Q: What does transition-state theory on optB88-vdW//r2SCAN+rVV10 give for the reaction [S]* + Mo(CO)6 → [S]Mo(CO)5* + CO at a full inhibitor layer of hexanethiol (bound by HexSH → C6H13* + S* + ½ H2; 2.6 per nm²) on bare molybdenum(110) (10 Pa gas pressure, 1.54 nm² cell) (remark: not checked against measurements; an unconfirmed saddle; with estimated vibrations)?
A: The decadic logarithm of the rate coefficient in s⁻¹ for reaction out of the adsorbed state at 250 °C is 1.6.

Task: estimate the r2SCAN+rVV10 result for an N atom (in H4HfN2; bonded to 2 H and Hf; accepting an H bond from N; one of 2 alike) of the adsorbed product of the step N-H* + N-Hf(NH2)3* → (N)2Hf(NH2)2* + NH3 (earlier: HfCl4 binds at N-H and loses Cl as HCl, then NH3 replaces the grafted group's Cl with NH2, releasing HCl (three times)) on AlN(10-10) surface with every topmost Al capped by one NH2 and every topmost N by one H (adsorbed at a surface density of 1.08 × 10¹⁴ per cm²) (remark: the product may have lower forms).
Answer: N-H bond distance 1.01 angstrom, N-Hf bond distance 2.06 angstrom, H···A contact length of the accepted hydrogen bond (D = N) 2.19 angstrom and vertical distance above the highest heavy atom of the adsorbate-free surface 1.4 angstrom

Q: What does r2SCAN+rVV10 give for an isolated slab with 6 metal-atom layers built from bulk P21/c Hf0.5Zr0.5O2 in the (010) orientation (alternating planes of hafnium and zirconium, subjected to a biaxial strain of -3%, pristine surfaces) (remark: not checked against measurements)?
A: The mean cation–anion bond length in cation layer 1 (numbered from the higher-vacuum-level side) is 2.056 angstrom, the mean cation–anion bond length in cation layer 2 (numbered from the higher-vacuum-level side) is 2.111 angstrom, the mean cation–anion bond length in cation layer 3 (numbered from the higher-vacuum-level side) is 2.113 angstrom, the mean cation–anion bond length in cation layer 4 (numbered from the higher-vacuum-level side) is 2.113 angstrom, the mean cation–anion bond length in cation layer 5 (numbered from the higher-vacuum-level side) is 2.113 angstrom and the mean cation–anion bond length in cation layer 6 (numbered from the higher-vacuum-level side) is 2.056 angstrom.

Q: What does r2SCAN+rVV10 give for Ruddlesden-Popper Sr4Ti3O10 with 1 Al_Ti + 1 Nb_Ti in a supercell of 2 formula units (lowest arrangement found, stress-free, space group Cmmm, the ideal Ruddlesden-Popper cell's axes a ≤ b) (remark: this method missed its lab check)?
A: The a-axis soft-mode frequency is 138 cm-1, the soft-mode frequency ω_s in the b direction is 138 cm-1, the soft phonon frequency for polarization along c is 179 cm-1, the proportion of the ionic dielectric response along a arising from the soft phonon is 0.33, the b-axis soft-mode contribution normalized to the b-axis ionic dielectric constant is 0.33 and the soft-mode share of the c-axis lattice permittivity is 0.31.

Q: What does harmonic transition-state theory on optB88-vdW//rev-vdW-DF2 give for the surface reaction SiH2F* → SiHF* + H* on the Si-terminated MnP-type RhSi(011) surface (axes b < a < c) (remark: the same calculation in rev-vdW-DF2 missed its lab check on barriers; the saddle is mainly another motion than the bond's breaking)?
A: The log10 of the forward rate constant in s⁻¹ at 200 °C is 11.3, the log10 of the forward rate constant in s⁻¹ at 300 °C is 11.6, the log10 of the forward rate constant in s⁻¹ at 400 °C is 11.8 and the log10 k_b (s⁻¹ per site, unit coverages) at 300 °C is 9.5.

Task: estimate the LAK on r2SCAN geometries result for a Zn atom (neighbours O at 1.84, 1.87 and 2.07 Å; nearest metal Zn at 2.81 Å; 2.16 Å from the defect) at an O vacancy (charge +1; the missing O was bonded to 1 Ga and 3 Zn; nearest metals Ga at 2.0 Å, Zn at 2.2 Å, Zn at 2.3 Å, Zn at 2.7 Å and Zn at 3.3 Å) in amorphous gallium-zinc oxide (1:2 Ga:Zn) (remark: a learned potential made the glass; this form is never the stable one in HSE06).
Answer: s-projected atomic spin population (PAW sphere) -0.001 electrons, p-projected spin density integrated over the atomic PAW sphere 0.004 electrons and on-site d spin population (PAW sphere) 0.012 electrons

Q: What does RPBE + dilute-defect thermodynamics give for a V_Sc center in Al3Sc (space group Pm-3m, no. 221) (remark: not checked against measurements)?
A: The effective defect formation energy in the stoichiometric compound at low temperature is 1.06 eV.

Q: What does r2SCAN-D4//ωB97X-D3(BJ) give for the dipolar dissociation (DD) channel e⁻ + PH2Cl → Cl⁻ + [PH2]⁺ + e⁻ (gas phase) (remark: not checked against measurements)?
A: The thermochemical onset at 0 K is 9.84 eV.